fluorinated (111) face of bixbyite-structured In2O3 carrying 3.4 bridging fluorine atoms per square nanometer, surface In atom (bonded to 5 O, and to O of the adsorbate; 1.6 Å below the adsorbate-free surface's top heavy atom) beside reacted acetylacetone (enol) (split into C5H7O2 (on In) and H (on O)), coverage 0.56 per nm²
functional: HSE06 ΔSCF on r²SCAN+rVV10 geometries
remark: its lab check passed, but had no case like this; other products may be lower
In 3d5/2 CLS relative to the substrate component: 0.20 eV